Calculated properties

Crystal & System & Theory & Remark & Result \\
\hline
W solute at the Σ5(210)[001] STGB in fcc Cu & substituting for Cu 1.7 Å from the boundary plane, one solute atom per 0.86 nm² & DFT-r2SCAN & this method missed its lab check & segregation energy ΔE_seg from a bulk Cu substitutional site (negative if bound) -0.26 eV \\
Mg at the coincidence interface of Cu(111) with Si-terminated 3C-SiC(111) & substituting on the most open Cu site, one solute atom per 0.72 nm², matched at 13:9 surface cells, rotated by 13.9°, SiC strained by -1.4% and -1.4% & DFT-r2SCAN & not checked against measurements; an idealized interface, with no sites tried inside the SiC & segregation energy ΔE_seg from a bulk Cu substitutional site (negative if bound) -0.07 eV \\
interfacial In in the Cu(111)/Ti-TiN(111) coincidence interface (Ti-terminated TiN) & one solute atom per 0.66 nm², matched at 4:3 surface cells, rotated by 30°, TiN strained by -2.4% and -2.4% & DFT-PBEsol & not checked against measurements; an idealized interface, with no sites tried inside the TiN & E_seg,min (from a bulk Cu substitutional site, negative if bound) -0.18 eV \\
P at the Cu(111)/α-quartz SiO₂(0001) coincidence interface with O-terminated SiO₂ & one solute atom per 0.66 nm², matched at 4:1 surface cells, rotated by 0°, SiO2 strained by 2.8% and 2.8% & RPBE & not checked against measurements; an idealized interface, with no sites tried inside the SiO2 & E_seg,min (from a bulk Cu substitutional site, negative if bound) -1.03 eV \\